Simulation summary

a parallel bilayer of WSi2N4 in AbBcBbA BcCaCcB stacking, under a vertical pressure of 1 GPa, sites lettered from the bottom, anions in capitals by rev-vdW-DF2 (remark: not checked against measurements) => interlayer distance between facing atomic planes 2.905 Å, electrostatic potential of the top vacuum region relative to the bottom one 172.9 mV, interlayer shear mode frequency in the rigid-layer approximation 16.9 cm-1, ω_LBM (rigid layers) 31.9 cm-1, atom-averaged electrostatic potential of the upper layer minus that of the lower layer 168.9 mV
polar orthorhombic (Pca21) HfO2 with Al on 6.25% of the cation sites and Ta on 6.25% of the cation sites, clamped to the polar phase's (001) plane at 0% biaxial strain, in its own lowest orientation, one quasi-random Hf28Al2Ta2O64 cell by GGA-PBEsol (remark: not checked against measurements) => total energy relative to the ferroelectric orthorhombic (Pca2_1) film 0.0 meV per formula unit
the reaction CHCCHC* → 2 CHC* on Ni/Si-terminated NiSi(010) (axes b < a < c) by optB88-vdW//rev-vdW-DF2 (remark: the same calculation in rev-vdW-DF2 missed its lab check; the surface itself rearranges) => activation barrier relative to the adsorbed reactant 1.28 eV
silicon nitride wet-etch step in which aqueous F⁻ with NH4⁺ breaks the Si-N bond of the model cluster Si(OH)F2-NHSiH3, microsolvated by 3 additional H2O, c(preassociated etchant) = 1 mol/L, associative path by PBE0-D3(BJ)/SMD//B3LYP-D4 (remark: this method missed its lab check) => TS4 Gibbs energy ΔG referenced to the separate reactants at 25 °C (Si–N bond rupture) 18.7 kJ/mol, Gibbs free energy of the product complex relative to the separated reactants at 25 °C -26.2 kJ/mol
bixbyite indium sesquioxide (#206), Pt-on-In substitution, S6-symmetry In site, charge +2, N↑ − N↓ = 1, free carriers not scattering phonons, 1e20 cm⁻³ defects by r²SCAN + T-matrix and Boltzmann transport (remark: this method missed its lab check on dopants that give free carriers; leaves out scattering by the defect's spin or reorientation; sensitive to a small gap between the defect's levels) => average mass-only phonon-defect scattering rate at 0.5 THz 0.0079 ns⁻¹, average mass-only phonon-defect scattering rate at 1 THz 0.14 ns⁻¹, average mass-only phonon-defect scattering rate at 1.5 THz 0.95 ns⁻¹, average mass-only phonon-defect scattering rate at 2 THz 5.3 ns⁻¹, average mass-only phonon-defect scattering rate at 3 THz 34 ns⁻¹, average mass-only phonon-defect scattering rate at 4 THz 27 ns⁻¹
bare α-quartz SiO2(0001) surface closed by Si–O–Si bridges, C atom (in C3H8N; bonded to 2 H, C and N) of the adsorbed product of the step Hf(NEtMe)4 → Hf(NEtMe)3* + NEtMe*, areal coverage of 0.70 per square nanometer by HSE06 ΔSCF on r²SCAN+rVV10 geometries (remark: not checked against measurements; the product may have lower forms) => C 1s binding energy shift relative to C bonded to 2 H, N and C in gas-phase Hf(NEtMe)4 0.85 eV
the reaction CH3OH* → CH3O* + H* on Si/Ti-terminated Ti5Si3(0001) by rev-vdW-DF2 (remark: not checked against measurements; the program warned about an electronic state) => reaction energy with each species adsorbed separately -2.92 eV
clean (0001) surface of β-Si3N4, C atom (bonded to 3 C) of intact adsorbed Pt(MeCp)Me3, areal coverage of 0.67 per square nanometer by PBEsol ΔSCF on r²SCAN+rVV10 geometries (remark: not checked against measurements; the surface is metastable, as it has a lower form; partly dissociated, with a bond stretched by over 18%; at best metastable, as a reacted form is lower) => core-level C 1s binding-energy shift (relative to C bonded to 3 C and Pt in gaseous Pt(MeCp)Me3) 0.01 eV
amorphous In-Ga-Zn oxide (In:Ga:Zn = 1:1:4), O atom (of those within 4 Å) whose 1s level changes most at an O vacancy holding two H (charge 0) by HSE06 ΔSCF on r²SCAN geometries (remark: not checked against measurements; a learned potential made the glass; some sites include a lasting rearrangement of the glass) => O 1s BE shift vs. the defect-free film's O mean (average of 6 sites) 0.09 eV, O 1s core-level binding energy shift relative to the O average in the defect-free film (minimum over 6 sites) -0.39 eV, highest of 6 site-resolved oxygen 1s binding-energy shifts, with the oxygen mean in the defect-free film taken as zero 0.63 eV, 1σ scatter in ΔE_B(O 1s) over 6 sites 0.39 eV
Si-centred dangling bond with O₂Si back-bonds near the interface of SiO2 grown on Si(110), 1.4 Å into the amorphous SiO2 from interface 1, total charge 0, reaction: Si-F + H2O → Si-OH + HF by r²SCAN+rVV10 (remark: one path at one site in one model; a route with other bond changes is lower; not checked against measurements) => energy of the activated complex (ref. charge-neutral passivated site alone and free H2O) 1.18 eV
a bilayer of HfSSe (S-Hf-Se from the bottom) on HfSSe (Se-Hf-S from the bottom) in AcB CbA stacking, sites lettered from the bottom, anions in capitals by optB86b-vdW (remark: not checked against measurements) => valence band edge referenced to the upper vacuum level -5.845 eV, CBM vs. vacuum (top surface) -5.317 eV
Hf (hafnium metal) (#194), B interstitial, B in its ground-state site, adjacent to 6 Hf, reference state: alpha-rhombohedral boron by PBEsol on rescaled r²SCAN geometries (remark: the same calculation in r2SCAN missed its lab check on heats of solution) => solution energy without ZPE correction -0.41 eV
decomposition step of surface-bound cyclic C(CHCH3)CH(O)CHCHCH to cyclic C(CHCH2)CH(O)CHCHCH plus adsorbed H on Rh(100) by r²SCAN+rVV10//rev-vdW-DF2 (remark: not checked against measurements) => reaction energy with each species adsorbed separately -0.43 eV
CH4 on unterminated 4H-SiC(11-20), 0.93 intact molecules per nm² by HSE06-D3//r²SCAN+rVV10 (remark: the same calculation in r2SCAN+rVV10 missed its lab check) => adsorption energy (negative if bound) -0.27 eV
reaction MoH2Cp2* → MoH2(Cp)* + (Cp)* on Si-terminated tetragonal MoSi2(112) precovered with 19.4 Mo per nm², cell cross-section 1.65 nm^2 by harmonic transition-state theory on rev-vdW-DF2 (remark: this method missed its lab check on clean surfaces' barriers; an adsorbate's ring lies on the surface, and has nearly left its metal; an adsorbed state may be short-lived; the surface itself rearranges; may be too fast, as any rise to the separated fragments isn't counted; DFT didn't follow the whole path) => log10 of the forward rate constant in s⁻¹ at 200 °C 7.8, log10 of the forward rate constant in s⁻¹ at 300 °C 8.5, log10 of the forward rate constant in s⁻¹ at 400 °C 9.0
initially bare Ru(0001), then modified (added F: 4.0 per nm²), recoil ejection of F from the surface, kick along the outward normal to the F atom, which has 3 F-Ru bonds to the surface and lies 0.01 Å below the highest atom, 0.76 nm² cell at 0 K by r²SCAN molecular dynamics (remark: this method missed its lab check on differences between elements' cohesive energies; the fragment may still share charge with the slab where its flight was stopped; from the kinematics of one elastic head-on hit from behind, so not a sputtering threshold) => binary-collision lower limit on the He ion energy needed for the threshold recoil 7.31 eV, binary-collision lower limit on the Ne ion energy needed for the threshold recoil 4.21 eV, binary-collision lower limit on the Ar ion energy needed for the threshold recoil 4.81 eV, binary-collision lower limit on the Kr ion energy needed for the threshold recoil 6.97 eV, binary-collision lower limit on the Xe ion energy needed for the threshold recoil 9.51 eV, threshold electron energy for knock-on ejection 35.2 keV
(100)-oriented Si0.5Ge0.5 with a bare surface (tilted dimers, p(2×2) superstructure), C atom (in C2H5Zn; bonded to 2 H, C and Zn) of reacted ZnEt2 (split into C2H5Zn (on Ge) and C2H5 (on Si)), areal coverage of 0.82 per square nanometer by r²SCAN on r²SCAN+rVV10 geometries (remark: one random arrangement of the alloy; other products may be lower) => Bader atomic charge q(C) in the electronic ground state -0.22 e, Bader charge on C in the core-hole state, including the charge of the hole -1.14 e, ΔN_Bader of the adsorbate (core-hole state minus ground state, overestimates charge transfer) 0.40
Si–Si bond cleavage in Si(SiH3)3-SiH3 (a cluster model of silicon) via acid hydrolysis with aqueous H3O⁺, adduct-free direct alternative to the lowest reaction path identified, at 1 M etchant with 3 more explicit waters by LC-ωPBE-D3(BJ)/SMD//B3LYP-D4 (remark: this method missed its lab check; probably too high, as the hydronium must stay beside the bond) => largest free energy barrier at 25 °C measured from the reactants or any preceding minimum 227.2 kJ/mol
the intermediate in the aqueous oxidation of the Si-Si bond of SiF3-Si(SiH3)(GeH3)2 (a cluster model of SiGe) by H2O2, 3 further explicit waters, etchant at 1 mol/L, multistep oxidation; at this point: adduct by B3LYP-D4/C-PCM => d(Si–Si) for the bond to the leaving group 2.358 Å, internuclear separation R(Si–O) of the new bond 1.801 Å, new bond–leaving group bond angle 86 degrees
Mo substituting for Al at the Σ5 (210)[001] symmetric tilt grain boundary in CsCl-type RuAl, substituting for Al 3.5 Å from the boundary plane, one solute atom per 1.19 nm² by r²SCAN (remark: not checked against measurements) => energy change on moving the solute from a substitutional site in bulk RuAl to the segregation site 0.24 eV
fluorinated monoclinic HfO2(-111) with a surface F density of 18.3 × 10¹⁴ cm⁻², O atom (bonded to C and Al, and to Hf of the surface) of intact adsorbed AlMe2(OiPr), areal coverage of 0.76 per square nanometer by r²SCAN on r²SCAN+rVV10 geometries (remark: the surface is metastable, as it has a lower form; a bond of the surface opens) => Bader atomic charge q(O) in the electronic ground state -1.29 e, Bader charge on O in the core-hole state, including the charge of the hole -0.77 e, ΔN_Bader of the adsorbate (core-hole state minus ground state, overestimates charge transfer) 0.21
uncoated wurtzite-phase ZnO (10-10), ordered monolayer of the amine C4H11N (R-NH2 → RNH2*, R = butyl), surface density 4.47 molecules per nm², 3 in each cell by optB88-vdW on rev-vdW-DF2 geometries (remark: this kind of calculation missed its lab check; such changes were mostly too negative) => Φ_coated − Φ_uncoated (step in E_vac at zero band bending) -2.60 eV
cubic yttrium(III) oxide, diffusion of Y-site La via Y vacancies, path: the lowest for long-range travel, charge -3 by GGA-PBEsol (remark: a rival form or path lies close; not checked against measurements) => lowest principal value of the migration dipole tensor, P_saddle − ⟨P_ground⟩ with the ground state averaged over its orientations (positive when it dilates the lattice) -11.5 eV, intermediate principal component of the activation elastic dipole, saddle point minus orientation-averaged ground state (positive if it expands the crystal) -1.4 eV, maximum eigenvalue of the elastic dipole difference P_saddle − ⟨P_gs⟩, with ⟨ ⟩ the average over orientations (positive = expansive) 11.1 eV
cobalt interstitial in amorphous TiSi2O6, q = 0, mean over supercells by PBEsol on r²SCAN geometries (remark: not checked against measurements; a learned potential made the glass; charge or spin leaves the guest in some cells) => migration barrier over 10 Å from the lowest-energy site 1.58 eV
InF3 bulk (R-3c), etch reaction InF3(s) + 3 CH3SH(g) → In(SCH3)3(g) + 3 HF(g) by HSE06-D3(BJ)//r²SCAN+rVV10 (remark: only r2SCAN+rVV10 has a lab check's verdict) => overall reaction energy, normalised to the number of atoms removed 2.00 eV
otherwise H-passivated (110) surface of Si, band of the Si-H stretch of SiH3 bonded to Si (one mode per cell) at the reacting site before the step SiH3* → SiH* + H2(g) (at two bonded surface atoms (Si-SiH3 and Si-H)), supercell cross-section 1.3 nm² by r²SCAN+rVV10 (remark: not checked against measurements) => infrared intensity I_⊥ (per cell, field perpendicular to the surface plane) 0.2 km/mol
Mn adatom on free-standing monolayer 2H-WS2 by dielectric-dependent range-separated hybrid r²SCAN => q at E_F = E_VBM + E_g/2 1 e, stable charge state, max. 1 e, most negative stable charge state 0.00 e
the reaction SiH4* → SiH3* + H* on Si-terminated C54-TiSi2(111) precovered with 15.4 F per nm², 1.36 nm² cell by harmonic transition-state theory on optB88-vdW//rev-vdW-DF2 (remark: the same calculation in rev-vdW-DF2 missed its lab check on clean surfaces' barriers; the layer has a lower arrangement that the search missed; the surface itself rearranges; counts from the reactant's rearranged layer; may include a further rebuilding of the surface; the barrier may be too low, as DFT didn't follow the whole path) => base-10 logarithm of the reaction probability per incident gas molecule at 300 °C, if not blocked by the layer -12.9
oxidative addition RhCl(PF3)(g) + HF(g) → RhHClF(PF3)(g) by r²SCAN-D4//ωB97X-D3(BJ) (remark: the same calculation in ωB97M-V missed its lab check on transition metals' reaction enthalpies) => Δ_rH(298 K) -83.3 kJ/mol
gaseous MoCl5(NiPr2), name: pentachloro(diisopropylamido)molybdenum by ωB97M-V without VV10//ωB97X-D3(BJ) (remark: not checked against measurements; spin-contaminated) => mean static electronic polarizability volume α′ 30.8 Å³
loss of the neutral acac ligand on electron-impact ionization of Pt(NH2)(acac) vapor, giving Pt(NH2)⁺ and 2 e⁻, acac: acetylacetonato by r²SCAN-D4//ωB97X-D3(BJ) (remark: not checked against measurements) => reaction threshold energy from thermochemistry at 0 K 12.28 eV
the reaction CH2* → CH* + H* on Si-terminated TaSi2(10-12) precovered with 15.7 Si per nm², 1.53 nm² cell by r²SCAN+rVV10//rev-vdW-DF2 (remark: the same calculation in rev-vdW-DF2 missed its lab check on clean surfaces' barriers; the surface itself rearranges; the layer rearranges into a higher form than its reference, and a lower one may exist; an adsorbed state may be short-lived; the layer has a lower arrangement that the search missed; the barrier may be too high, as the path starts above the reactants' lowest state; the layer is metastable; only an estimate, as no saddle converged) => E_a of the reverse step, with the products adsorbed apart as the reference 1.63 eV